Simulation summary

Yb-doped polar orthorhombic HfO2 (Pca2₁) with Yb on 18.8% of cation sites and charge-compensating vacancies on 4.69% of O sites, stress-free, one quasi-random Hf26Yb6O61 cell, single domain, axis 1 the long one and 3 along the polarization as counted from fluorite by PBEsol (remark: not checked against measurements; the polar phase is strongly distorted; a more distorted form of the stress-free polar phase is lower) → piezo coefficient d33 0.4 pm/V, piezo coefficient d31 4.0 pm/V, piezo coefficient d32 -1.5 pm/V, piezo coefficient d15 7.8 pm/V, piezo coefficient d24 15.4 pm/V, clamped-film piezoelectric coefficient d33,f along c 0.91 pm/V
Dy-doped polar orthorhombic Hf0.5Zr0.5O2 (Pca2₁) with Dy on 18.8% of cation sites and charge-compensating vacancies on 4.69% of O sites, stress-free, one quasi-random Hf13Zr13Dy6O61 cell, single domain, axis 1 the long one and 3 along the polarization as counted from fluorite by PBEsol (remark: not checked against measurements; the polar phase is strongly distorted; a more distorted form of the stress-free polar phase is lower; uncertain, as one strain is very soft; functionals disagree widely) → piezo coefficient d33 -0.9 pm/V
Co-doped polar orthorhombic Hf0.5Zr0.5O2 (Pca2₁) with Co on 6.25% of cation sites and charge-compensating vacancies on 3.12% of O sites, stress-free, one quasi-random Hf15Zr15Co2O62 cell, single domain, axis 1 the long one and 3 along the polarization as counted from fluorite by r2SCAN+rVV10 (remark: not checked against measurements) → piezo coefficient d33 -1.3 pm/V, piezo coefficient d31 -0.5 pm/V, piezo coefficient d32 -2.5 pm/V, piezo coefficient d15 0.8 pm/V, piezo coefficient d24 8.1 pm/V, clamped-film piezoelectric coefficient d33,f along c -2.30 pm/V
GaN (wurtzite), Ca content 25% and Ta content 12.5% of cation sites, stress-free, one quasi-random Ga30Ca12Ta6N48 cell, single domain by r2SCAN+rVV10 (remark: this method missed its lab check; functionals disagree widely) → piezo coefficient d33 6.3 pm/V, clamped-film piezoelectric coefficient d33,f along c 1.76 pm/V
Ce-doped polar orthorhombic (Pca2_1) ZrO2 with Ce on 6.25% of cation sites, the dopants filling adjacent cation planes normal to the polar phase's c axis in turn, stress-free, Zr30Ce2O64 cell, single domain, axis 1 the long one and 3 along the polarization as counted from fluorite by PBEsol (remark: not checked against measurements) → piezo coefficient d33 -3.0 pm/V, piezo coefficient d31 -2.0 pm/V, piezo coefficient d32 -3.3 pm/V, piezo coefficient d15 -2.6 pm/V, piezo coefficient d24 9.8 pm/V, clamped-film piezoelectric coefficient d33,f along c -4.81 pm/V
AlN (wurtzite), Mg content 25% and Zr content 25% of cation sites, stress-free, one quasi-random Al24Mg12Zr12N48 cell, single domain by HSE06 (remark: the same calculation in r2SCAN+rVV10 missed its lab check) → piezo coefficient d33 45.5 pm/V, piezo coefficient d31 -15.8 pm/V, piezo coefficient d15 -2.5 pm/V, clamped-film piezoelectric coefficient d33,f along c 20.56 pm/V
wurtzite Ga0.75Sc0.25N with La on 8.33% of the cation sites, stress-free, one quasi-random Ga32Sc12La4N48 cell, single domain by r2SCAN+rVV10 (remark: this method missed its lab check) → piezo coefficient d33 13.6 pm/V, piezo coefficient d31 -5.3 pm/V, piezo coefficient d15 -6.0 pm/V, clamped-film piezoelectric coefficient d33,f along c 8.33 pm/V
polar orthorhombic (Pca21) ZrO2 with Er on 12.5% of the cation sites and compensating vacancies on 3.12% of the O sites, stress-free, one quasi-random Zr28Er4O62 cell, single domain, axis 1 the long one and 3 along the polarization as counted from fluorite by r2SCAN (remark: not checked against measurements; a more distorted form of the stress-free polar phase is lower) → piezo coefficient d33 -1.2 pm/V, piezo coefficient d31 -0.5 pm/V, piezo coefficient d32 -2.8 pm/V, piezo coefficient d15 -0.5 pm/V, piezo coefficient d24 10.7 pm/V, clamped-film piezoelectric coefficient d33,f along c -2.30 pm/V
Ni-doped polar orthorhombic HfO2 (Pca2₁) with Ni on 6.25% of cation sites and charge-compensating vacancies on 3.12% of O sites, stress-free, one quasi-random Hf30Ni2O62 cell, single domain, axis 1 the long one and 3 along the polarization as counted from fluorite by LDA (remark: not checked against measurements; the gap is narrow, which makes responses unsure) → piezo coefficient d33 -1.6 pm/V, piezo coefficient d31 -0.4 pm/V, piezo coefficient d32 -2.0 pm/V, piezo coefficient d15 0.0 pm/V, piezo coefficient d24 8.3 pm/V, clamped-film piezoelectric coefficient d33,f along c -2.45 pm/V
charge-compensated Al/Si co-doped polar orthorhombic Hf0.5Zr0.5O2 (Pca2_1) with Al on 6.25% and Si on 3.12% of cation sites and vacancies on 1.56% of O sites, stress-free, one quasi-random Zr15Hf14Al2SiO63 cell, single domain, axis 1 the long one and 3 along the polarization as counted from fluorite by PBEsol (remark: not checked against measurements; uncertain, as one strain is very soft) → piezo coefficient d33 -3.3 pm/V, piezo coefficient d31 -4.9 pm/V, piezo coefficient d32 -2.1 pm/V, piezo coefficient d15 -22.1 pm/V, piezo coefficient d24 12.0 pm/V
wurtzite AlN with Mg on 4.17% of the cation sites and Ta on 2.08% of the cation sites, stress-free, one quasi-random Al45Mg2TaN48 cell, single domain by r2SCAN+rVV10 (remark: this method missed its lab check) → piezo coefficient d33 6.1 pm/V, piezo coefficient d31 -2.4 pm/V, piezo coefficient d15 -2.7 pm/V, clamped-film piezoelectric coefficient d33,f along c 4.58 pm/V
polar orthorhombic (Pca21) HfO2 with Al on 3.12% of the cation sites, Gd on 3.12% of the cation sites and compensating vacancies on 1.56% of the O sites, stress-free, one quasi-random Hf30AlGdO63 cell, single domain, axis 1 the long one and 3 along the polarization as counted from fluorite by r2SCAN (remark: not checked against measurements) → piezo coefficient d33 -1.8 pm/V, piezo coefficient d31 -5.0 pm/V, piezo coefficient d32 -1.3 pm/V, piezo coefficient d15 -4.0 pm/V, piezo coefficient d24 7.7 pm/V, clamped-film piezoelectric coefficient d33,f along c -3.44 pm/V
ZnO (wurtzite), Li content 16.7% and Sc content 16.7% of cation sites, stress-free, one quasi-random Zn32Li8Sc8O48 cell, single domain by r2SCAN+rVV10 (remark: this method missed its lab check) → piezo coefficient d33 44.1 pm/V, piezo coefficient d31 -17.3 pm/V, piezo coefficient d15 -9.9 pm/V, clamped-film piezoelectric coefficient d33,f along c 17.78 pm/V
O-substituted wurtzite Ga0.75Sc0.25N (anion-site fraction 12.5%) with compensating cation vacancies (cation-site fraction 4.17%), stress-free, one quasi-random Ga34Sc12N42O6 cell, single domain by r2SCAN+rVV10 (remark: this method missed its lab check) → piezo coefficient d33 9.4 pm/V, piezo coefficient d31 -3.5 pm/V, piezo coefficient d15 -3.2 pm/V, clamped-film piezoelectric coefficient d33,f along c 6.32 pm/V
Cr-doped polar orthorhombic HfO2 (Pca2₁) with Cr on 6.25% of cation sites and charge-compensating vacancies on 1.56% of O sites, stress-free, one quasi-random Hf30Cr2O63 cell, single domain, axis 1 the long one and 3 along the polarization as counted from fluorite by r2SCAN (remark: not checked against measurements) → piezo coefficient d33 -2.3 pm/V, piezo coefficient d31 -3.4 pm/V, piezo coefficient d32 -1.3 pm/V, piezo coefficient d15 -4.1 pm/V, piezo coefficient d24 5.4 pm/V, clamped-film piezoelectric coefficient d33,f along c -3.59 pm/V
polar orthorhombic (Pca21) Hf0.75Zr0.25O2 with uncompensated vacancies on 3.12% of the O sites, stress-free, one quasi-random Hf24Zr8O62 cell, single domain, axis 1 the long one and 3 along the polarization as counted from fluorite by LDA (remark: not checked against measurements) → piezo coefficient d33 -4.4 pm/V, piezo coefficient d31 -0.7 pm/V, piezo coefficient d32 -1.9 pm/V, piezo coefficient d15 -1.5 pm/V, piezo coefficient d24 7.7 pm/V, clamped-film piezoelectric coefficient d33,f along c -5.35 pm/V
AlN (wurtzite), Mg content 8.33% and Si content 8.33% of cation sites, stress-free, one quasi-random Al40Mg4Si4N48 cell, single domain by r2SCAN+rVV10 (remark: this method missed its lab check) → piezo coefficient d33 5.4 pm/V, piezo coefficient d31 -2.2 pm/V, piezo coefficient d15 -2.7 pm/V, clamped-film piezoelectric coefficient d33,f along c 4.10 pm/V
Cd-doped polar orthorhombic Hf0.5Zr0.5O2 (Pca2₁) with Cd on 3.12% of cation sites and charge-compensating vacancies on 1.56% of O sites, stress-free, one quasi-random Zr16Hf15CdO63 cell, single domain, axis 1 the long one and 3 along the polarization as counted from fluorite by LDA (remark: not checked against measurements) → piezo coefficient d33 -2.7 pm/V, piezo coefficient d31 -0.4 pm/V, piezo coefficient d32 -2.8 pm/V, piezo coefficient d15 -1.1 pm/V, piezo coefficient d24 8.4 pm/V, clamped-film piezoelectric coefficient d33,f along c -3.80 pm/V
Al-doped polar orthorhombic Hf0.5Zr0.5O2 (Pca2₁) with Al on 18.8% of cation sites and charge-compensating vacancies on 4.69% of O sites, stress-free, one quasi-random Hf13Zr13Al6O61 cell, single domain, axis 1 the long one and 3 along the polarization as counted from fluorite by r2SCAN (remark: not checked against measurements) → piezo coefficient d33 -4.3 pm/V, piezo coefficient d31 -2.5 pm/V, piezo coefficient d32 -1.5 pm/V, piezo coefficient d15 -1.3 pm/V, piezo coefficient d24 6.0 pm/V, clamped-film piezoelectric coefficient d33,f along c -5.36 pm/V
wurtzite AlN with 41.7% Lu on the cation sublattice, stress-free, one quasi-random Al28Lu20N48 cell, single domain by LDA (remark: the same calculation in r2SCAN+rVV10 missed its lab check) → piezo coefficient d33 31.1 pm/V, piezo coefficient d31 -12.2 pm/V, piezo coefficient d15 -3.5 pm/V, clamped-film piezoelectric coefficient d33,f along c 13.33 pm/V
oxygen-deficient ferroelectric o-phase ZrO2 (Pca2_1), uncompensated, O-site vacancy fraction 6.25%, stress-free, Zr32O60 cell, single domain, axis 1 the long one and 3 along the polarization as counted from fluorite by PBEsol (remark: not checked against measurements) → piezo coefficient d33 -7.4 pm/V, piezo coefficient d31 -0.1 pm/V, piezo coefficient d32 -2.4 pm/V, piezo coefficient d15 -2.3 pm/V, piezo coefficient d24 9.0 pm/V, clamped-film piezoelectric coefficient d33,f along c -8.41 pm/V
w-Al0.67Sc0.33N with 4.17% of the anion sites occupied by C and 4.17% by O, stress-free, one quasi-random Al32Sc16C2N44O2 cell, single domain by PBEsol (remark: the same calculation in r2SCAN+rVV10 missed its lab check) → piezo coefficient d33 29.0 pm/V, piezo coefficient d31 -10.1 pm/V, piezo coefficient d15 -2.5 pm/V, clamped-film piezoelectric coefficient d33,f along c 15.02 pm/V
Ge-doped polar orthorhombic ZrO2 (Pca2₁) with Ge on 9.38% of cation sites, stress-free, one quasi-random Zr29Ge3O64 cell, single domain, axis 1 the long one and 3 along the polarization as counted from fluorite by HSE06 (remark: not checked against measurements; the polar phase is strongly distorted; uncertain, as one strain is very soft) → piezo coefficient d33 -6.0 pm/V, piezo coefficient d31 -11.8 pm/V, piezo coefficient d32 -1.1 pm/V, piezo coefficient d15 -33.0 pm/V, piezo coefficient d24 19.8 pm/V
wurtzite AlN with Zn on 8.33% of the cation sites and Ta on 4.17% of the cation sites, stress-free, one quasi-random Al42Zn4Ta2N48 cell, single domain by PBEsol (remark: the same calculation in r2SCAN+rVV10 missed its lab check) → piezo coefficient d33 7.3 pm/V, piezo coefficient d31 -2.9 pm/V, piezo coefficient d15 -3.2 pm/V, clamped-film piezoelectric coefficient d33,f along c 5.19 pm/V